We ran rev-vdW-DF2//r2SCAN+rVV10 on the reaction Ru(PhEt)(Et-chd·H)* + H2 → Ru(Et-chd·H)(H2)* + PhEt (with further changes of bonds) on methylated amorphous SiO2 (a model of SiOCH), with 2.8 Si-CH3 and 1.4 OH per nm², carrying the product of O-H* + Ru(PhEt)(Et-chd) → O-Ru(PhEt)(Et-chd·H)* (lateral cell area: 1.45 nm²) (remark: not checked against measurements; a lower path may exist; a structure isn't fully relaxed; an unconfirmed saddle; one patch of a glass that a learned potential made; the saddle may be that of another motion; the slab may have a lower form) and found that its energy barrier with respect to the adsorbed state is 1.32 eV and its apparent activation energy relative to the separated reactants is 1.25 eV.
When the etch step H(g) → H (on the site's own Si), with the surface's Si-Si (the named bond) parted, which frees SiH2(OH)2 (the first reaction of H• near the Si-Si back bond of (*Si)SiH(OH)2) on Si(111) covered by 1 ML H (one per top Si atom) (lateral cell area of 1.15 nm²) is calculated with HSE06-D3(BJ)//r2SCAN+rVV10 (remark: this method missed its lab check on barriers; another bond may react more easily; semilocal DFT tends to lower or remove radicals' barriers), the reaction barrier with respect to the adsorbed reactant is 0.13 eV, the E_TS relative to the separated reactants is 0.17 eV and the highest overall barrier between any state and a later state on the energy profile is 0.17 eV.